Simulation summary

Crystal	Case	Theory	Remark	net Ru GPC at 300 °C [atoms/nm²]	net Ru GPC at 400 °C [atoms/nm²]
thermal ALD of ruthenium films on the (0001) surface of ruthenium by successive exposures to (η5-C5H5)Ru(CO)2(C2H5), CH3CH2I and H2	doses: 10 Pa for 2 s then 100 Pa for 10 s then 100 Pa for 10 s, with 5 s purges	a mean-field microkinetic model on RPBE//rev-vdW-DF2 (worse than guessing on published processes)	this model missed its lab check; the model has no sink for the precursor's carbon, so any that stays limits growth; no growth of Ru, with solid C favoured; that may be false, as this functional puts deposition too far uphill	0.036	0.028